Simulation summary

orthorhombic Zn4CdSe3Te2 (No. 44) was studied in vdW-DF-C09 (remark: doubtful: it includes the strain energy of another functional's geometry), where its E_f equals -0.4 eV per atom.
tetragonal ZnHf5 (No. 123) was studied in r2SCAN+D3(BJ)-ATM, where its density of states within about 0.4 eV of the Fermi energy equals 1.003 states/eV per atom.
Within hybrid DFT (HSE06), a Te-for-P substitution in a sheet of AlLiP2S6 (1/8 substitution) (remark: doubtful: it includes the strain energy of another functional's geometry) is found to have a substitution energy E_sub of 3.5 eV.
A Sr-for-Ba substitution (site 2 of 2) in trigonal Sn2FeBa3O9 (No. 164) (1/9 substitution) was studied in DFT (r2SCAN), where its a equals 5.742 Å, its length of lattice vector c equals 7.047 Å, its mean distance between the dopant and its 12 nearest neighbours equals 2.832 Å and its ΔV/V (per-atom volumes) equals -0.669 %.
Within DFT (r2SCAN), a neutral Ti vacancy in Ti4MoAl3 (P4/mmm) (32-atom cell) is found to have a largest displacement magnitude among host-lattice atoms of 0.167 Å.
Within PET-OMAD-S (machine-learned potential), hexagonal Ag2LaMg (No. 194) is found to have a mean atomic volume of 24 Å³ per atom.
Within DFT (PBEsol), a Zr-for-Sc substitution in monoclinic Sc2LaMg9 (No. 12) (1/6 substitution) is found to have a substitution energy E_sub of 0.5 eV.
Within SOGGA, Fe5Sn (P2/m) is found to have a net magnetization of 1.8 μ_B/atom.
Within LDA (VWN), a Se-for-Cl substitution (site 3 of 3) in orthorhombic ordered ZnCl1.5Br0.5 (No. 25) (1/12 substitution) is found to have a calculated occupied-unoccupied gap of 0.569 eV.
Within hybrid DFT (HSE06), a Sn-for-Al substitution (site 1 of 4) in trigonal Al4Cu5Ni (No. 156) (doped with 8.33% tin) (remark: doubtful) is found to have a total spin magnetic moment of the cell of 3.67 μB.
The neutral Li interstitial in tetragonal CaB2H8 (No. 84) (44-atom host supercell, chemical potentials taken from the elemental phases) was studied in vdW-DF3-opt2, where its formation enthalpy equals 0.9 eV.
A slab cut parallel to the (100) plane of VGeSb (thickness t ≈ 7 Å (ordered-cell indices), Nb substitution at the outermost V sites) was studied in DFT (PBEsol), where its average nearest-neighbour interatomic distance equals 2.658 Å, its thickness d from the bottommost to the topmost atom equals 5.596 Å and its distance from a substituted site to the nearest host atom in the film equals 2.591 Å.
Within DFT (r2SCAN), Zr substituting for Ru in Ru2B3 (P63/mmc) (1 in 16) is found to have an a of 2.915 Å, a length of lattice vector c of 12.99 Å, a mean distance between the dopant and its 7 nearest neighbours of 2.320 Å and a ΔV/V (per-atom volumes) of 1.942 %.
trigonal MoNb2TaC2 (No. 156) was studied in DFT (r2SCAN), where its density of states within about 0.4 eV of the Fermi energy equals 0.357 states/eV per atom.
A (100) slab of tetragonal CoPrGe (No. 129) (6.1 Å thick) was studied in DFT (PBEsol), where its average nearest-neighbour interatomic distance equals 2.478 Å, its slab thickness d between the centres of the outermost atoms equals 4.450 Å and its minimum interatomic distance equals 2.333 Å.
Within optB88-vdW, a neutral vacant Pt site in orthorhombic Pd4Pt2B (No. 70) (28 atoms/cell) is found to have a density of states within about 0.4 eV of the Fermi energy of 0.931 states/eV per atom.
Within DFT (PBEsol), a neutral Ga vacancy (next to 2 Cu and 3 Ga) in SrCuGa6 (P4/mmm) (32-atom cell, from the pure elements) is found to have a formation enthalpy of 1.2 eV.
Nb3MoAl2C2 (P3m1) was studied in DFT (PBEsol), where its c33 equals 307.3 GPa, its c44 equals 150.8 GPa, its ν_H equals 0.230, its polycrystalline longitudinal elastic wave velocity v_l equals 7.289 km/s, its v_t (polycrystal) equals 4.316 km/s and its Debye temperature from elastic constants equals 590.5 K.
Within r2SCAN+D3(BJ), a Sb-for-Sn substitution (site 1 of 2) in monoclinic ZnSn2Mg3O6 (No. 6) (1/4 substitution) (remark: doubtful) is found to have a substitution energy E_sub of 1.7 eV.
Within DD-r2SCANH, a F-for-O substitution in rhombohedral Ca2SrTeO6 (No. 148) (1/18 substitution) (remark: doubtful) is found to have a calculated largest gap near E_F of 3.237 eV.
tetragonal InLaO (No. 129) was studied in HSE12s+SOC, where its density of states within about 0.4 eV of the Fermi energy equals 0.375 states/eV per atom.
monoclinic Zn8Ag4La (No. 12) was studied in DFT (PBEsol), where its density of states within about 0.4 eV of the Fermi energy equals 0.460 states/eV per atom.
Within vdW-DF-cx, a (100) slab of monoclinic Ga2Pd6Sc (No. 12) (7.6 Å thick) is found to have a work function Φ of 4.7 eV.
tetragonal Al2AgNi3 (No. 123) was studied in DFT (r2SCAN), where its a equals 2.836 Å, its length of lattice vector c equals 9.245 Å, its D_calc equals 7.546 g/cm3, its average nearest-neighbour interatomic distance equals 2.476 Å and its mean separation ⟨d⟩ between silver and its 14 closest neighbors equals 2.804 Å.
Within hybrid DFT (HSE06), a (110) slab of tetragonal Al5Sc4Mg (No. 123) (8.9 Å thick) is found to have a density of states within about 0.2 eV of the Fermi energy of 0.507 states/eV per atom.
tetragonal AcOBr (No. 129) was studied in RS-DDH, where its calculated electronic band gap equals 6.2 eV.
Within DFT (r2SCAN), rhombohedral Fe6MgGe4 (No. 166) (remark: doubtful) is found to have an E_f of 0.0 eV per atom.
Within PET-MAD-S 1.6 (machine-learned potential), tetragonal PdRuLaSi2 (No. 119) is found to have a B_0 of 104 GPa.
rhombohedral Cu9Zr2Y (No. 166) was studied in AM05, where its density of states within about 0.4 eV of the Fermi energy equals 0.709 states/eV per atom.
A neutral vacant Cd site (site 1 of 2) in tetragonal SnCd4S5 (No. 139) (50 atoms/cell) was studied in DFT (PBEsol), where its density of states within about 0.4 eV of the Fermi energy equals 0.125 states/eV per atom.
A (001) slab of orthorhombic CoY3 (No. 62) (15.4 Å thick) was studied in r2SCAN+rVV10, where its work function Φ equals 3.4 eV.
Ba2Rh (P-3m1) was studied in DFT (r2SCAN), where its mean atomic volume equals 44 Å³ per atom.